{"formula": "monoclinic HfO2", "sg": "P21/c", "case": "Zr on Hf's site next to a vacancy of O, charge +1, spin 1/2, on the O site with 3 Hf at a mean 2.08 Å, about C1 symmetry, nucleus: O with 3 Hf at 2.06 to 2.10 Å, 3.62 Å from the atom with the most spin", "xc": "HSE06 hybrid DFT", "isotropic ¹⁷O hyperfine coupling a [MHz]": -10.1, "axial ¹⁷O hyperfine coupling b (A∥ = a + 2b) [MHz]": -2.96, "quadrupole coupling eQVzz/h of ¹⁷O [MHz]": 0.75, "field-gradient asymmetry η": 0.75, "net spin on the atom (in its Voronoi cell) [electrons]": 0.042, "net s spin on the atom (in its PAW sphere) [electrons]": 0.001}
{"formula": "α-Al2O3", "sg": "R-3c", "case": "F on O's site next to F on O's site, charge +1, spin 1/2, about C2 symmetry, nucleus: O with 4 Al at 1.80 to 1.99 Å, 1.8 Å from the atom with the most spin, mean of 2 alike, the lower in isotropic coupling's size of 2 such", "xc": "r²SCAN on HSE06 geometries", "remark": "this charge is never the stable one; in a test radical the isotropic part was over 25% off the all-electron value", "isotropic ¹⁷O hyperfine coupling a [MHz]": -8.69, "axial ¹⁷O hyperfine coupling b (A∥ = a + 2b) [MHz]": -0.90}